- hexagonal SrNiCuSi (P6̄m2, hexagonal): DFT (r2SCAN) a 4.060 Å, length of lattice vector c 10.58 Å
- In2PAs (Cm): hybrid DFT (HSE06) a 14.07 Å, b lattice parameter 4.246 Å, length of lattice vector c 7.352 Å, ρ 5.151 g/cc, average nearest-neighbor distance ⟨dNN⟩ 2.578 Å, β angle of the conventional unit cell 100.1 degrees
- cubic Sc₂IrCu (Fm3̄m, cubic), W_Sc, substituted fraction x = 1/16: DFT (r2SCAN) a 6.433 Å, mean distance between the dopant and its 8 nearest neighbours 2.655 Å, per-atom volume change ΔV/V0 -0.454 %
- orthorhombic Ga₈P₃As₃Sb₂ (Amm2, orthorhombic), Sn_Ga (next to 4 As), substituted fraction x = 1/16: DFT (r2SCAN) a 4.074 Å, b lattice parameter 8.145 Å, length of lattice vector c 22.91 Å, mean distance between the dopant and its 4 nearest neighbours 2.660 Å, per-atom volume change ΔV/V0 2.582 %